formula & symmetry & case & method & remark & energy of formation [eV] \\
\hline
Pt9AlSn2 & P4/mmm & neutral Pt vacancy (site 3 of 4), 24-atom cell, from the pure elements & r²SCAN & - & 1.05 \\
PbSn$_2$S$_2$Se & P2$_1$ & neutral vacant tin site, 24-atom supercell, referenced to the pure elements & r²SCAN & doubtful: it includes the strain energy of another functional's geometry & 0.51 \\
Al7P4As2Sb & R3m & neutral As-on-Al antisite (site 7 of 7), 56-atom cell, from the pure elements & GGA-PBEsol & - & 2.25 \\
Sr$_3$Nb$_4$O$_{12}$ & Im$\bar{3}$ & neutral strontium-on-niobium antisite, 38-atom supercell, referenced to the pure elements & r2SCAN+SOC & doubtful: it includes the strain energy of another functional's geometry & 1.24 \\
MgWRh$_6$ & P4/mmm & neutral vacant rhodium site (site 1 of 2), 32-atom supercell, referenced to the pure elements & OFR2 & doubtful: it includes the strain energy of another functional's geometry & 2.46 \\
Ti5C3P2 & R-3m & neutral H interstitial, 40-atom cell, from the pure elements & HSE & doubtful: it includes the strain energy of another functional's geometry & 0.71 \\
Rh3Zn & P63/mmc & neutral Zn vacancy, 24-atom cell, Rh-rich & HSE & doubtful: it includes the strain energy of another functional's geometry & 2.18 \\
Hf$_3$TiS$_7$Se & Cm & neutral selenium-on-sulfur antisite (site 3 of 7), 36-atom supercell, referenced to the pure elements & r2SCAN+rVV10 & doubtful: it includes the strain energy of another functional's geometry & 0.53 \\
CrAu12In3 & P4/mmm & neutral Au vacancy (site 4 of 5), 32-atom cell, from the pure elements & GGA-PBEsol & - & 0.65 \\
Ca3Ag8Ga & Cm & neutral Ag vacancy (site 2 of 4), 36-atom cell, from the pure elements & r²SCAN & - & 0.96 \\
RuRhPtAl3 & Amm2 & neutral Al vacancy (next to 6 Al, 2 Pt, 2 Rh and 4 Ru), 24-atom cell, from the pure elements & PET-MAD-S 1.6 (machine-learned potential) & - & 3.27 \\
Pd$_6$NiAg & P4/mmm & neutral silver-on-palladium antisite (next to 4 Ag and 8 Pd), 32-atom supercell, referenced to the pure elements & HSE & doubtful: it includes the strain energy of another functional's geometry & -0.46 \\
Cs$_2$Lu$_2$Bi$_2$S & I4/mmm & neutral vacant sulfur site, 35-atom supercell, referenced to the pure elements & r²SCAN & - & 4.74 \\
In$_3$Ga$_5$P$_2$As$_6$ & P1 & neutral copper interstitial, 32-atom supercell, referenced to the pure elements & r2SCAN+SOC & doubtful: it includes the strain energy of another functional's geometry & 1.88 \\
LiScTi2O6 & R3 & neutral Sc-on-Li antisite, 40-atom cell, from the pure elements & GGA-PBEsol & - & -1.62 \\
MgAuSb & I$\bar{4}$m2 & neutral vacant magnesium site, (001) biaxial strain ε = -2%, 24-atom cell, relative to the pure elements & optB88-vdW & - & 0.96 \\